{"formula": "clean (111) surface of Cu₂O following HCl adsorption to a coverage of 2.4 molecules/nm²", "case": "1.24 nm² surface cell", "xc": "r2SCAN+rVV10", "remark": "a rebuilt layer, which a real surface needn't reach", "average Bader charge on added Cl atoms coordinated to 1 Cu [e]": -0.62, "mean Cl-Cu bond length for added Cl bonded to 1 Cu [Å]": 2.101}
{"formula": "Rh(100) slab, initially bare, with Cl surface coverage of 3.5 atoms per square nanometre", "case": "1.15 nm² surface cell", "xc": "r2SCAN+rVV10", "remark": "its electronic state is in doubt", "average Bader charge on added Cl atoms coordinated to 4 Rh [e]": -0.44, "mean Cl-Rh bond length for added Cl bonded to 4 Rh [Å]": 2.499}
{"formula": "surface obtained from bare rutile SnO₂(110) by removing 0.8 O per nm² and incorporating 2 Br for every O lost", "case": "1.29 nm² surface cell", "xc": "r2SCAN+rVV10", "remark": "sensitive to the slab's thickness", "average Bader charge on added Br atoms coordinated to 2 Sn [e]": -0.49, "mean Br-Sn bond length for added Br bonded to 2 Sn [Å]": 2.661}
{"formula": "Pd(100) slab, initially bare, with Cl surface coverage of 13.2 atoms per square nanometre", "case": "1.21 nm² surface cell", "xc": "r2SCAN+rVV10", "remark": "a rebuilt layer, which a real surface needn't reach; its electronic state is in doubt; r2SCAN+rVV10's magnetism here may be an artefact", "mean atoms-in-molecules (AIM) charge on added Cl attached to 2 Pd and sitting more than 0.6 Å below the highest of them [e]": -0.38, "mean bond length d_Cl–Pd of an added Cl atom bound to 2 Pd with at least one of them over 0.6 Å higher than itself [Å]": 2.346}
{"formula": "initially clean SrO-terminated tetragonal SrTiO₃(001) slab with 5.0 HCl per square nanometre adsorbed", "case": "1.21 nm² surface cell", "xc": "r2SCAN+rVV10", "remark": "a rebuilt layer, which a real surface needn't reach", "average Bader charge on added Cl atoms coordinated to 3 Sr [e]": -0.82, "mean Cl-Sr bond length for added Cl bonded to 3 Sr [Å]": 2.905}
{"formula": "initially bare Si₀.₅Ge₀.₅(100)-p(2×2) with buckled dimers after adsorption of 3.3 H per nm²", "case": "1.23 nm² surface cell", "xc": "r2SCAN+rVV10", "remark": "one random arrangement of the alloy", "average Bader charge on added H atoms coordinated to 1 Ge [e]": -0.30, "mean H-Ge bond length for added H bonded to 1 Ge [Å]": 1.536}
{"formula": "Au(111) slab, initially bare, with Cl surface coverage of 6.9 atoms per square nanometre", "case": "0.87 nm² surface cell", "xc": "r2SCAN+rVV10", "remark": "a rebuilt layer, which a real surface needn't reach", "average Bader charge on added Cl atoms coordinated to 2 Au [e]": -0.37, "mean Cl-Au bond length for added Cl bonded to 2 Au [Å]": 2.469}
{"formula": "Si(111) with a full top-site F termination (one F per top Si atom) after adsorbing 3.5 F per nm²", "case": "1.15 nm² surface cell", "xc": "r2SCAN+rVV10", "remark": "a rebuilt layer, which a real surface needn't reach", "average Bader charge on added F atoms coordinated to 1 Si [e]": -0.86, "mean F-Si bond length for added F bonded to 1 Si [Å]": 1.580}
{"formula": "α-quartz SiO2(10-10) with 7.6 vicinal silanols per nm², after replacing 2.3 OH per nm² by Cl", "case": "1.31 nm² surface cell", "xc": "r2SCAN+rVV10", "average Bader charge on added Cl atoms coordinated to 1 Si [e]": -0.77, "mean Cl-Si bond length for added Cl bonded to 1 Si [Å]": 2.048}
{"formula": "GaN(0001) (0.75 ML NH₂ and 0.25 ML NH₃ filling the Ga top sites) + 1.0 HCl adsorbed per nm²", "case": "1.05 nm² surface cell", "xc": "r2SCAN+rVV10", "remark": "a rebuilt layer, which a real surface needn't reach; the polar slab has an unscreened field", "average Bader charge on added H atoms coordinated to 1 N [e]": 0.36, "mean H-N bond length for added H bonded to 1 N [Å]": 1.018}
{"formula": "initially bare W(110), after adsorbing 1.2 S per nm²", "case": "0.85 nm² cell", "xc": "r2SCAN+rVV10", "average Bader charge on added S atoms coordinated to 4 W [e]": -0.91, "mean S-W bond length for added S bonded to 4 W [Å]": 2.586}
{"formula": "β-Si₃N₄(101̄0) slab with 0.8 HBr adsorbed per nm² of its initially bare face", "case": "1.32 nm² surface cell", "xc": "r2SCAN+rVV10", "remark": "a rebuilt layer, which a real surface needn't reach", "average Bader charge on added H atoms coordinated to 1 N [e]": 0.45, "mean H-N bond length for added H bonded to 1 N [Å]": 1.017}